Calculated properties

protonolysis reaction Ni(OH)Cl(g) + H$_2$O(g) → Ni(OH)$_2$(g) + HCl(g); collision-limit rate theory on ωB97M-V//ωB97X-D3(BJ) (remark: this method missed its lab check on rates; no saddle was found, and the real rate may be far lower); log₁₀ of the upper-bound fraction of reactive collisions at 100 °C (infinite-pressure limit) -11.1; log₁₀ of the upper-bound fraction of reactive collisions at 200 °C (infinite-pressure limit) -8.9; log₁₀ of the upper-bound fraction of reactive collisions at 300 °C (infinite-pressure limit) -7.4; log₁₀ of the upper-bound fraction of reactive collisions at 400 °C (infinite-pressure limit) -6.4
protonolysis reaction HfF$_4$(g) + H$_2$O$_2$(g) → Hf(OOH)F$_3$(g) + HF(g); collision-limit rate theory on ωB97M-V//ωB97X-D3(BJ) (remark: this method missed its lab check on rates; no saddle was found, and the real rate may be far lower); log₁₀ of the upper-bound fraction of reactive collisions at 100 °C (infinite-pressure limit) -4.1; log₁₀ of the upper-bound fraction of reactive collisions at 200 °C (infinite-pressure limit) -3.3; log₁₀ of the upper-bound fraction of reactive collisions at 300 °C (infinite-pressure limit) -2.7; log₁₀ of the upper-bound fraction of reactive collisions at 400 °C (infinite-pressure limit) -2.3
ligand-exchange pathway from Ga(C$_2$H$_5$)F$_2$ + Zn(C$_2$H$_5$)$_2$ to Ga(C$_2$H$_5$)$_2$F + Zn(C$_2$H$_5$)F in the gas phase; collision-limit rate theory on ωB97M-V//ωB97X-D3(BJ) (remark: not checked against measurements; no saddle was found, and the real rate may be far lower; the pair may be trapped as a complex); log₁₀ of the upper-bound fraction of reactive collisions at 300 °C (infinite-pressure limit) -0.1; log₁₀ of the upper-bound fraction of reactive collisions at 400 °C (infinite-pressure limit) -0.1
vapor-phase protolysis CoCl$_2$ + (CH$_3$)$_3$CNH$_2$ -> Co((CH$_3$)$_3$CNH)Cl + HCl; collision-limit rate theory on ωB97M-V//ωB97X-D3(BJ) (remark: this method missed its lab check on rates; no saddle was found, and the real rate may be far lower; the pair may be trapped as a complex); log₁₀ of the upper-bound fraction of reactive collisions at 100 °C (infinite-pressure limit) -11.8; log₁₀ of the upper-bound fraction of reactive collisions at 200 °C (infinite-pressure limit) -9.4; log₁₀ of the upper-bound fraction of reactive collisions at 300 °C (infinite-pressure limit) -7.8; log₁₀ of the upper-bound fraction of reactive collisions at 400 °C (infinite-pressure limit) -6.7